Simulation summary

Q: What does r²SCAN give for PdPt5V4 (space group P4/mmm, #123)?
A: The states at the Fermi level is 0.70 per eV per atom.

Q: What does r²SCAN give for Sc5Ag4Si6 (space group Immm)?
A: The states at the Fermi level is 0.42 per eV per atom.

Task: estimate the r²SCAN result for AgLaZn3 (space group P63/mmc, #194).
Answer: states at the Fermi level 0.54 per eV per atom

Task: estimate the r²SCAN result for Ga3Sc2 (space group Fdd2, #43).
Answer: states at the Fermi level 0.65 per eV per atom

Task: estimate the r²SCAN result for V2FePt3 (space group Cmmm).
Answer: states at the Fermi level 0.59 per eV per atom

Task: estimate the r2SCAN+rVV10 result for Sb4Sn3 (space group R-3m, #166).
Answer: states at the Fermi level 0.33 per eV per atom

Q: What does r²SCAN give for Ga5Zr3 (space group Cmcm, #63)?
A: The states at the Fermi level is 0.34 per eV per atom.

Task: estimate the r²SCAN result for Co14FeZn (space group Amm2, #38).
Answer: states at the Fermi level 0.80 per eV per atom

Q: What does r²SCAN give for AgAl3Mg2 (space group P63/mmc, #194)?
A: The states at the Fermi level is 0.36 per eV per atom.

Q: What does r2SCAN+rVV10 give for Au2BiY2 (space group P4/mbm, #127)?
A: The states at the Fermi level is 0.44 per eV per atom.

Q: What does r²SCAN give for HfSb (space group P213, #198)?
A: The states at the Fermi level is 0.40 per eV per atom.

Task: estimate the r²SCAN result for Co2NbTi5Zr2 (space group P4/mbm, #127).
Answer: states at the Fermi level 1.11 per eV per atom

Q: What does r²SCAN give for Sc2AuGa (space group P4/mmm)?
A: The states at the Fermi level is 0.66 per eV per atom.

Q: What does r²SCAN give for C4Er2Mn (space group P-1, #2)?
A: The states at the Fermi level is 0.25 per eV per atom.

Task: estimate the r²SCAN result for CaMg9Ni3 (space group C2/m, #12).
Answer: states at the Fermi level 0.49 per eV per atom

Q: What does r²SCAN give for LaPd4Sn3Sr2 (space group P-4m2, #115)?
A: The states at the Fermi level is 0.49 per eV per atom.